BaGeP<sub>2</sub>(110) surface (I-42d), 20.3 Å thick layer by HSE06 hybrid DFT → mean distance to the nearest neighbour 2.521 Å, distance between the film's outermost nuclei 19.02 Å, shortest distance between two atoms 2.168 Å